DFT results

formula; space group; case; theory; remark; surface energy γ [J/m2]
B2 PdCu; -; (110) face, thickness t = 14.7 Å; PET-MAD-S 1.6 (machine-learned potential); -; 1.65
rutile-type CaBr2; P4_2/mnm, #136; (001) face, thickness t = 8.8 Å; PBEsol+D3; doubtful: it includes the strain energy of another functional's geometry; 0.40
Co2SbAsS2; P2_1, #4; (001) face, thickness t = 17.2 Å; PW91; doubtful: it includes the strain energy of another functional's geometry; 0.85
Fe2As; P4/nmm, #129; (100) face, thickness t = 3.6 Å; MACE-MPA-0 (machine-learned potential); -; 1.12
ScGaAlN3; P3m1; (11-20) surface, 4.8 Å film; DFT-r2SCAN; -; 1.84
Cs2PdPt2Se4; Fmmm; (110) surface, 8.6 Å film; rev-vdW-DF2; doubtful: it includes the strain energy of another functional's geometry; 0.85
Li2AgSn; Fm-3m, #225; (110) face, thickness t = 8.9 Å; DFT-PBE; doubtful: it includes the strain energy of another functional's geometry; 0.55
Ti4Al2CN; P-3m1, #164; (11-20) face, thickness t = 7.6 Å; DFT-r2SCAN; doubtful: it includes the strain energy of another functional's geometry; 2.47
MgCu3; R-3m, #166; (11-20) face, thickness t = 4.1 Å; PET-OMAD-S (machine-learned potential); -; 1.29
Ni2Cu3; C2/m, #12; (100) face, thickness t = 10.8 Å; SevenNet-l3i5 (machine-learned potential); -; 1.86
CoRu; R-3m, #166; (11-20) face, thickness t = 5.2 Å; SevenNet-l3i5 (machine-learned potential); -; 2.97
LuIn3; Pm-3m, #221; (111) face, thickness t = 5.2 Å; DFT-PBE; doubtful: it includes the strain energy of another functional's geometry; 0.70
In2AlSbAs2; P3m1; (11-20) surface, 6.6 Å film; PBE+D3(BJ); doubtful: it includes the strain energy of another functional's geometry; 0.62
Si3CGe2; P3m1, #156; (11-20) face, thickness t = 7.3 Å; DFT (LDA); doubtful: it includes the strain energy of another functional's geometry; 0.82
L10 NiFe; -; (101) face, thickness t = 8.2 Å; MACE-MPA-0 (machine-learned potential); -; 2.26
GaAlN2; P3m1; (11-20) surface, 9.4 Å film; PET-MAD-S 1.6 (machine-learned potential); -; 2.18